DFT results

| Compound | Symmetry | System | Method | Remark | Surface energy [J/m²] |
|---|---|---|---|---|---|
| monoclinic Tl₂TeCl₂Br₄(001) slab | C2/m | film thickness 12.1 Å | DFT-PBEsol | - | 0.06 |
| orthorhombic LaPTe(010) slab | Pnma | film thickness 8.0 Å | DFT-r2SCAN | - | 0.69 |
| hexagonal ScV₂B₆(10-10) slab | P6/mmm | film thickness 18.1 Å | SevenNet-l3i5 (machine-learned potential) | - | 3.24 |
| monoclinic SbTeSe(100) slab | C2/m | film thickness 12.5 Å | PET-OMAD-S (machine-learned potential) | - | 0.21 |
| orthorhombic osmium disilicide(110) slab | Cmce | film thickness 9.5 Å | DFT-HSE06 | doubtful: it includes the strain energy of another functional's geometry | 1.82 |
| orthorhombic SrCa₂In₂Ge(010) slab | Cmcm | film thickness 5.8 Å | DFT-HSE06 | doubtful: it includes the strain energy of another functional's geometry | 0.42 |
| monoclinic Zr₆C₅(110) slab | C2/m | film thickness 9.5 Å | DFT (LDA) | doubtful: it includes the strain energy of another functional's geometry | 2.77 |
| Ta7Ni6 | R-3m | (10-11) surface, 8.3 Å film | DFT-r2SCAN | - | 3.01 |